Simulation summary

According to r2SCAN and r2SCAN+rVV10, Ba2OI2 (Ibam) has a static dielectric constant κ of 8.8.
According to r2SCAN and r2SCAN+rVV10, pyrite-type MgTe2 has a static dielectric constant κ of 12.5.